Simulation summary

## LaCuZn (space group P-62m)
r²SCAN results
principal EFG component Vzz at the La site: 9.24 ×10²¹ V/m²
La quadrupolar asymmetry parameter ηQ: 0.13
La quadrupolar coupling magnitude: 46.0 MHz
highest-frequency La NQR line: 9.85 MHz
principal EFG component Vzz at the Zn site: 1.11 ×10²¹ V/m²
Zn quadrupolar asymmetry parameter ηQ: 0.25

## Hf2ZrN4 (space group Cmcm)
r²SCAN results
bulk elastic modulus: 246 GPa